Calculated properties

| formula | symmetry | case | theory | interstitial oxygen binding energy [eV] | ΔV$_{rel}$(O_i) [Å3] | difference in total cell magnetic moment (with minus without one interstitial O atom) [μB] |
|---|---|---|---|---|---|---|
| NbSb$_{2}$ (niobium diantimonide) | C2/m | interstitial O atom ($\mathrm{O_{i}}$) | DFT (PBEsol) | 1.51 | 9.6 | 0.00 |
| Ti$_{8}$VB$_{18}$ | P6/mmm | interstitial O atom ($\mathrm{O_{i}}$) | r2SCAN meta-GGA | -2.36 | 11.4 | 0.00 |
| Nb$_{3}$ReOs | R-3m | interstitial O atom ($\mathrm{O_{i}}$) | r2SCAN meta-GGA | 1.53 | 7.7 | 0.00 |
| NiAs-type TiAs | P63/mmc | interstitial O | r2SCAN meta-GGA | 1.48 | 7.3 | 0.00 |